Computed values

formula	space group	method	remark	zone-center TO phonon frequency [1/cm]
cesium hexaiodostannate	Fm3̄m	RPBE	the highest polar mode's	143
C12A7	I4̄	r2SCAN+D3	the highest polar mode's	942
monoclinic potassium ytterbium tungstate	-	r2SCAN+D4	the highest polar mode's	928
Cu3N	Pm-3m	r2SCAN-L	the highest polar mode's	640